## Ni6VGe6 [P6/mmm, No. 191], (10-11) face, 11.3 Å film
r2SCAN results
surface energy γ: 1.4 J/m²

## SbH4Br [P4/nmm, No. 129]
vdW-DF-C09 results
isotropic shear modulus μ (Hill approximation): 12.11 GPa
VRH Young's modulus: 31.29 GPa
elastic stiffness constant C11: 40.81 GPa
elastic stiffness constant C12: 9.95 GPa
elastic stiffness constant C13: 21.66 GPa
elastic stiffness constant C33: 40.47 GPa

## CrPSe4 [P-1, No. 2]
HSE06+SOC results
calculated widest band gap in the vicinity of the Fermi level: 1.371 eV
calculated occupied-unoccupied gap: 1.371 eV
maximum local spin moment: 3.191 μB
maximum on-site orbital magnetic moment (absolute value): 0.018 μB

## Ga4P3As [Pm, No. 6]
DD-r2SCANH results
calculated widest band gap in the vicinity of the Fermi level: 2.237 eV
calculated occupied-unoccupied gap: 2.237 eV
expt.: GaP0.75As0.25 (alloy, F-43m): band gap = 2.12 eV (300 K, indirect, single-crystal epitaxial film, optical measurement)

## NbZrCGe [P-3m1, No. 164], (11-20) face, 4.9 Å film
PBEsol results
DOS near E_F (about ±0.2 eV): 0.795 states/eV per atom

## CuZr2S4 [I41/amd, No. 141], neutral Cu vacancy (VCu), 28-atom cell
v2-sregTM results
DOS near E_F (about ±0.4 eV): 0.364 states/eV per atom

## Ni2SnSb [P-6m2], (11-20) surface, 3.9 Å film
HSE06 results
remark: doubtful
DOS near E_F (about ±0.2 eV): 0.328 states/eV per atom

## NiRu6Ta5 [Immm, No. 71], (001) face, 6.4 Å film
HSE06 results
remark: doubtful
DOS near E_F (about ±0.2 eV): 0.587 states/eV per atom